Calculated properties

thermal ALD of Rh on Rh(100) using CpRh(butadiene) followed by HCOOH, doses: 10 Pa for 2 s then 100 Pa for 10 s, with 5 s purges
functional: a mean-field microkinetic model on rev-vdW-DF2 (worse than guessing on published processes)
remark: this model missed its lab check; the precursor already loosens a ligand as it lands; the model has no sink for the precursor's carbon, so any that stays limits growth; saturation is unsure, as dense layers rebuild the surface; no growth of Rh, with solid C favoured; that may be false, as this functional puts deposition too far uphill; the cycles swing, perhaps falsely, and their mean is taken
net areal density of Rh atoms added per cycle at 400 °C: 0.051 atoms/nm²